DFT-PBEsol run on In5P3As2 (No. 8) finished: cell length a = 13.98 Å, b lattice parameter = 4.219 Å, c lattice constant = 10.32 Å, crystal density = 5.121 g/cm^3, average distance from each atom to its closest neighbor = 2.563 Å, β (conventional cell) = 119.6 degrees
DFT-r2SCAN run on LiAlSn2O6 (R3) (remark: doubtful) finished: harmonic average of the effective mass of holes over crystal directions = 1.874 m_e
DFT-r2SCAN run on LaTiNO2 (No. 51), under 15 GPa finished: harmonic average of the effective mass of holes over crystal directions = 0.477 m_e
DFT-PBEsol run on MgGa2GeN4 (No. 82) finished: static relative permittivity = 9.9
DFT-PBEsol run on Ca2CuO2Br2, sheet, +1.6% biaxial strain in its plane (remark: without LO-TO splitting) finished: highest phonon wavenumber at q = 0 (without LO–TO splitting) = 575 1/cm
MACE-MPA-0 (machine-learned potential) run on Co2HfSi2 (No. 139), (001)-plane biaxial strain: +0.8% finished: average volume per atom = 13.6 A^3/atom
DFT-PBEsol run on niobium nitride (No. 225) finished: crystal density = 8.462 g/cm^3, average distance from each atom to its closest neighbor = 2.189 Å, cell length a = 4.378 Å, ⟨d⟩ from the Nb site to its 6 NNs = 2.189 Å; vs measured: density = 8.47 g/cm³ (cubic, 298 K), a = 4.388 Å (δ, NaCl type, N-deficient, NbN0.88-NbN0.98)
SevenNet-0 (machine-learned potential) run on Zn5Se4Te (No. 119), (100)-plane biaxial strain: -1% finished: average volume per atom = 24.5 A^3/atom